With RPBE on r2SCAN geometries, we obtain for vacancy-mediated migration of Rh in tantalum nitride (TaN) (P6̄2m) (Ta-site substitutional–vacancy pair, vacancy also on the Ta site) (remark: not checked against measurements; may not be converged with the cell's size) a solute-vacancy binding energy (positive if they attract) of -0.03 eV.
Calculations on N on Si's site with added H near the interface of SiO2 on Si0.75Ge0.25(001) strained to Si (distance from interface 1 into the Si₀.₇₅Ge₀.₂₅: 2.4 Å) with HSE (remark: one site in one model; includes a wider rearrangement of the stack; not checked against measurements) yield a binding energy (positive if bound) relative to a free H atom (charge +1 before and after) of 2.38 eV, a binding energy (positive if bound) relative to a free H atom (charge 0 before and after) of 2.45 eV, a binding energy (positive if bound) relative to a free H atom (charge -1 before and after) of 2.40 eV, a binding energy (positive if bound) relative to a free H atom (Fermi level at the VBM of Si0.75Ge0.25) of 2.45 eV, a binding energy (positive if bound) relative to a free H atom (Fermi level at mid-gap of Si0.75Ge0.25) of 2.45 eV and a binding energy (positive if bound) relative to a free H atom (Fermi level at the CBM of Si0.75Ge0.25) of 2.40 eV.
With r²SCAN, we obtain for an O atom (bonded to 1 In, 1 Ga and 1 Zn; to 2 In, 1 Ga and 1 Zn without the defect; 3.15 Å from the defect) at an O vacancy holding one H (charge -1; as H on metal; the missing O was bonded to 1 In, 1 Ga and 1 Zn; nearest metals Zn at 1.7 Å, In at 1.9 Å, Ga at 2.3 Å, Ga at 2.6 Å and Ga at 3.1 Å) in glassy InGaZnO₄ (remark: not checked against measurements; a learned potential made the glass; it may ionize in a larger cell; metals trap two of the electrons, and in HSE06 such forms are almost never as stable as charge +1; without the cell's charged background, about 0.2 eV higher per unit of positive charge; with the core hole its sign may differ) an initial-state O 1s binding-energy shift (relative to its element's mean in the defect-free film) of -0.31 eV and an initial-state O 1s binding-energy shift (relative to the same atom without the defect) of -0.33 eV.
Calculations on a Pd dopant on a Ga site (Pd(Ga)) in gallium phosphide (GaP) (total magnetic moment 2 μB for q = -1 and 1 μB for q = -2) with DD-r2SCAN (remark: the spin is unsure; such values missed their lab check) yield a vertical emission energy if radiative (electron capture at charge -1) of 0.71 eV, a vertical photoionization energy (electron release from charge -2) of 1.06 eV, a vertical emission energy if radiative (hole capture at charge -2) of 1.30 eV and a vertical photoionization energy (hole release from charge -1) of 1.64 eV.